First-principles data

Compound	System	Theory	Remark	Quadrupole coupling eQVzz/h of ¹⁷O [MHz]
beta-Ga$_2$O$_3$	Pd-for-Ga substitution, charge 0, spin 1/2, on the Ga site with 6 O at a mean 2.00 Å, about C1 symmetry, nucleus: O with 3 Ga at 1.88 to 2.13 Å and 1 Pd at 2.00 Å, 2.0 Å from the atom with the most spin	r2SCAN on HSE06 geometries	the sign means little, as η is near 1	-3.07